First-principles data

HSE predicts that interstitial H near the interface of HfO2 on In-terminated InP(001) (1.5 Å into the InP from interface 2, the lower cation-terminated (001) face of InP against HfO2, bonded to 1 P at charge +1, bonded to 1 P at charge -1) (remark: one site in one model) has an integrated spin density in charge state -1 of 0.00 μB, a nearest-neighbor distance of the H atom, to P, charge state -1 of 1.413 Å and an intrinsic atomic orbital (IAO) partial charge of H in charge state -1 of 0.00 e. rev-vdW-DF2 predicts that an adlayer of CH3C on Co(0001) (0.85 nm² cell) (remark: not checked against measurements) has an integral formation energy per adsorbate at 1.2 nm⁻², CH$_4$(g)/H$_2$(g) references of 1.32 eV, an integral formation energy per adsorbate at 3.5 nm⁻², CH$_4$(g)/H$_2$(g) references of 1.31 eV, an integral formation energy per adsorbate at 4.7 nm⁻², CH$_4$(g)/H$_2$(g) references of 1.30 eV, an integral formation energy per adsorbate at 5.9 nm⁻², CH$_4$(g)/H$_2$(g) references of 1.31 eV, an integral formation energy per adsorbate at 7.1 nm⁻², CH$_4$(g)/H$_2$(g) references of 1.32 eV and an integral formation energy per adsorbate at 8.2 nm⁻², CH$_4$(g)/H$_2$(g) references of 1.37 eV. HISS gives the hafnium-vacancy pair (HfIn–VO) in indium gallium zinc oxide (space group P2/m, No. 10) (In and O sites in an ordered cation arrangement, the In site with 6 O neighbours (mean distance 2.19 Å), the O site with 3 In + 1 Zn (mean distance 2.12 Å), net moment of 1 μB in charge state +2 and 0 μB in charge state +1, taking the metastable configuration of charge state +2) (remark: one charge is never the lowest (negative U); the pair isn't bound at some charges; this method missed its lab check) an E(+/2+) - E$_{VBM}$ of 2.91 eV and an E$_{CBM}$ - E(+/2+) of 1.14 eV. r2SCAN+rVV10 gives MoCl5 adsorbed on a full inhibitor layer of acetylacetone (enol) (bound by Hacac + OH* → C5H7O2* + H2O; 3.3 per nm²), less one molecule per cell, on amorphous HfO2 with 6.7 OH per nm² (1.19 nm² cell) (remark: one patch of a glass that a learned potential made) a minimum Cl(molecule)–H(surface) distance of 2.52 Å, a z(Mo, precursor) − z(top heavy atom, undisturbed layer) of 1.0 Å and a q$_{Bader}$ of the adsorbed molecule of -0.40 e. HSE06 (partly with r2SCAN force constants) + T-matrix and Boltzmann transport gives a molybdenum substitutional on indium (MoIn) in bixbyite indium sesquioxide (1 × 10²⁰ cm⁻³ defects in the +3 charge state on C2 indium sites, excluding phonon scattering by free carriers) (remark: the same calculation in r2SCAN missed its lab check on dopants that give free carriers; the defect's scattering is probably a little low) a lattice thermal conductivity at 300 K with defect scattering from force-constant changes only of 10.2 W/(m K). ωB97M-V//ωB97X-D3(BJ) gives the gas-phase dissociative electron attachment e⁻ + RuCpMe → RuMe + Cp⁻ (remark: not checked against measurements; unsure, as CCSD(T) disagrees) a minimum energy thermochemically required for the reaction at 0 K of 2.08 eV. HSE gives a threefold-coordinated N with a dangling bond (bonded to three Ga) near SiO$_2$/Al$_{0.25}$Ga$_{0.75}$N interfaces on polar Al$_{0.25}$Ga$_{0.75}$N faces (N-face Al$_{0.25}$Ga$_{0.75}$N(000-1)/SiO$_2$, interface no. 2, 1.1 Å on the Al$_{0.25}$Ga$_{0.75}$N side) (remark: one site in one model; this method missed its lab check) a one third of the trace of the 14N hyperfine tensor A, atom with the most spin, charge state 0 of 36.3 MHz. r2SCAN+rVV10//rev-vdW-DF2 predicts that F atom transfer from adsorbed SiClF to the Si-terminated Mo$_5$Si$_3$(110) surface, leaving SiCl* (remark: the same calculation in rev-vdW-DF2 missed its lab check) has an activation energy (E$_a$) relative to the adsorbed reactant state of 0.94 eV. GGA-PBEsol gives a magnesium substitutional on indium (MgIn) in indium mononitride (charge state -1) a shortest Mg–N distance around Mg (×4) of 2.10 Å. HISS gives a dangling bond on nitrogen bridging two silicon atoms, with fluorine introduced, near the interface of a Si$_3$N$_4$ film on (001)-oriented Si (0.6 Å into the a-Si$_3$N$_4$ from interface 2) (remark: one site in one model; the site was built around H, so may be tight; a lower structure may be missing; not checked against measurements) a ΔE$_{pass}$ (molecular F$_2$ reference, E$_F$ at Si midgap, negative if exothermic) of 0.32 eV and a passivation energy with HF, releasing 1/2 H$_2$ (negative if exothermic, Fermi level at Si midgap) of 3.36 eV. r2SCAN+rVV10 predicts that tetragonal (P42/nmc) Hf$_{0.5}$Zr$_{0.5}$O$_2$:Sc with Sc at a cation-site fraction of 12.5% and compensating V_O at an O-site fraction of 3.12% (ε$_{xx}$ = ε$_{yy}$ = +2% referred to the polar phase's (111) plane, this phase's own lowest-energy orientation, one SQS realization, Hf$_{14}$Zr$_{14}$Sc$_4$O$_{62}$) (remark: the tetragonal cell is distorted, and is tetragonal only on average) has an effective coordination number around Sc of 6.1, an average length of bonds to Sc of 2.135 Å, an effective coordination number around Hf of 6.7, an average length of bonds to Hf of 2.136 Å, an effective coordination number around Zr of 6.4 and an average length of bonds to Zr of 2.144 Å. r2SCAN+rVV10//rev-vdW-DF2 gives the reaction CH2C(CH)C(CH2)O* → CH2C(C)C(CH2)O* + H* on Ru(10-11) (remark: not checked against measurements) a reaction energy with each species adsorbed separately of -0.51 eV.